First-principles data

trigonal SnHf4S3Se7 (space group P3m1) by DFT-LDA (remark: doubtful: it includes the strain energy of another functional's geometry) → ΔE_f -1.21 eV atom⁻¹
trigonal TlCsTe (11-20) (space group P3m1), slab thickness = 7.5 Å by HSE06 hybrid DFT → surface energy per unit area 0.14 J/m2
hexagonal ordered Li3As0.5Sb0.5 (space group P-6m2), neutral Li vacancy (next to 3 Sb), vs. pure elements, 24 atoms/cell by HSE06 hybrid DFT (remark: doubtful: it includes the strain energy of another functional's geometry) → defect formation energy 1.69 eV
trigonal Al2MnMo3C2 (11-20) (space group P3m1), slab thickness = 4.4 Å by HSE06 hybrid DFT (remark: doubtful) → vacuum work function 3.99 eV